Simulation summary

Calculations on the surface reaction MoO₂Br₂_ads → MoOBr₂_ads + O_ads on Mo(110) with 14.3 × 10¹⁴ cm⁻² of preadsorbed Al (in-plane cell area 1.12 nm²) with harmonic transition-state theory on r2SCAN+rVV10//rev-vdW-DF2 (remark: the same calculation in rev-vdW-DF2 missed its lab check on clean surfaces' barriers; the barrier may be far too high, as the top wasn't joined to the reactant; no saddle, as the path falls straight to the products; may be too fast, as any rise to the separated fragments isn't counted) yield a log10 of the reactive sticking coefficient at 300 °C of 0.0.
With harmonic transition-state theory on rev-vdW-DF2, we obtain for the reaction Ru(cymene)(tmm)* → Ru(tmm)* + cymene* on Ru(0001) precovered with 5.0 H per nm² (1.59 nm² cell, cymene: p-cymene, tmm: trimethylenemethane) (remark: this method missed its lab check on clean surfaces' barriers; the search may have missed a lower arrangement of the layer; any barrier to entering the layer is left out; the saddle is mainly another motion than the bond's breaking; may be too fast, as any rise to the separated fragments isn't counted) a log10 of the reactive uptake coefficient at 300 °C, excluding site blocking by the layer of 0.0.